{"formula": "C4 Mo2 Si1 Ta1", "sg": "P3m1", "xc": "SevenNet-l3i5 (machine-learned potential)", "remark": "doubtful: it relaxed to a cell whose proportions differ from the given one's by over 8%", "lowest zone-centre optic mode frequency (negative when imaginary) [cm⁻¹]": 63.02}
{"formula": "Hg4 Mg3 S5 Se2", "sg": "R3m", "xc": "r2SCAN meta-GGA", "lowest zone-centre optic mode frequency (negative when imaginary) [cm⁻¹]": 17.15}
{"formula": "Ge8 Si3 Sn1", "sg": "Pmm2", "xc": "DFT (PBEsol)", "lowest zone-centre optic mode frequency (negative when imaginary) [cm⁻¹]": 46.40}
{"formula": "In4 N2 P1 Sb1", "sg": "P3m1", "xc": "r2SCAN meta-GGA", "lowest zone-centre optic mode frequency (negative when imaginary) [cm⁻¹]": 27.15}
{"formula": "RhCu2In", "sg": "P4/mmm", "case": "+2.4% uniaxial strain along [001]", "xc": "SevenNet-l3i5 (machine-learned potential)", "lowest zone-centre optic mode frequency (negative when imaginary) [cm⁻¹]": 102.0}
{"formula": "Mo3 N4 W1", "sg": "P-6m2", "xc": "r2SCAN meta-GGA", "lowest zone-centre optic mode frequency (negative when imaginary) [cm⁻¹]": 117.1}
{"formula": "Al1 B2 Ga1 P4", "sg": "Amm2", "case": "(001) in-plane biaxial strain of -2%", "xc": "DFT (PBEsol)", "lowest zone-centre optic mode frequency (negative when imaginary) [cm⁻¹]": 94.89}
{"formula": "Cd1 Hg3 S5 Zn1", "sg": "R3m", "xc": "PET-OMat-S (machine-learned potential)", "lowest zone-centre optic mode frequency (negative when imaginary) [cm⁻¹]": 21.47, "lattice thermal conductivity (κxx + κyy + κzz)/3 at room temperature [W m-1 K-1]": 1.109, "lattice contribution to the thermal conductivity normal to the c axis at room temperature [W m-1 K-1]": 1.248, "κl,avg (300 K, no isotope scattering) [W m-1 K-1]": 1.117}
{"formula": "Al1 Ga1 I6 Sn1", "sg": "R3", "case": "-0.5% axial strain in the [1-100] direction", "xc": "PET-OMat-S+D3(BJ) (machine-learned potential)", "lowest zone-centre optic mode frequency (negative when imaginary) [cm⁻¹]": 22.82}
{"formula": "Ta2 Ti1 W4", "sg": "R-3m", "xc": "PET-MAD-S 1.6 (machine-learned potential)", "lowest zone-centre optic mode frequency (negative when imaginary) [cm⁻¹]": 103.5}
{"formula": "rhombohedral Sb2Te3", "case": "under +1.2% shear between [1-100] and [11-20]", "xc": "r2SCAN+D3(BJ)", "lowest zone-centre optic mode frequency (negative when imaginary) [cm⁻¹]": 47.31}
{"formula": "Cd4SSe3", "sg": "Pm", "case": "+1.6% biaxial strain in the (001) plane, other dimensions held", "xc": "DFT (PBEsol)", "lowest zone-centre optic mode frequency (negative when imaginary) [cm⁻¹]": 37.01}